First-principles data

Ba3SrSSe3 in Pmmm / WC (remark: doubtful: it includes the strain energy of another functional's geometry) / formation energy referenced to the Pmmm phases of Ba4SSe3 and Sr4SSe3 9.062 meV per atom